First-principles data

Crystal	System	Functional	Remark	ΔE_rxn per molecule (vs uncoated surface + gas, negative if favourable) [eV]
adsorbate-free Cu(111) surface	ordered monolayer of the thiol C12H26S (R-SH → RS* + ½ H2, R = dodecyl), coverage 3.64 molecules nm⁻², 1 per surface cell	optB88-vdW on rev-vdW-DF2 geometries	not checked against measurements; without the metal adatoms that real thiolates bind	-2.45
hydroxylated α-Al2O3(0001) slab with 15.3 bridging OH per nm² of surface	ordered monolayer of the aminosilane C12H29NSi (O-H* + R-SiMe2(NMe2) → O-SiMe2R* + HNMe2, R = octyl), coverage 3.41 molecules nm⁻², 2 per surface cell	optB88-vdW on rev-vdW-DF2 geometries	not checked against measurements	-0.22